When SrAg3Ga2 (P6/mmm, No. 191) is calculated with r2SCAN, the volume is 20.9 Å³/atom.